Calculated properties

Q: What does r2SCAN give for AuPb3K5I12 (Pm, #6)?
A: The net spin moment is 0.0 μ_B/atom.

Q: What does r2SCAN+U give for mullite-type Fe4Bi2O9?
A: The net spin moment is 0.0 μ_B/atom.

Task: estimate the r2SCAN+rVV10 result for Ac4TeSeS4 (P21/m).
Answer: net spin moment 0.0 μ_B/atom

Q: What does r2SCAN+rVV10 give for Cd27Te19Se8 (F-43m, #216)?
A: The net spin moment is 0.0 μ_B/atom.

Q: What does r2SCAN+rVV10 give for Ba2BeAlO3N (C2/m)?
A: The net spin moment is 0.0 μ_B/atom.

Task: estimate the r2SCAN result for W3TaSc8NaC9F6 (Cm, #8).
Answer: net spin moment 0.0 μ_B/atom

Q: What does revTPSS give for Pt2Ti3C2 (R-3m, #166)?
A: The net spin moment is 0.0 μ_B/atom.

Task: estimate the r2SCAN+rVV10 result for Be2BaAs2 (P-3m1, #164).
Answer: net spin moment 0.0 μ_B/atom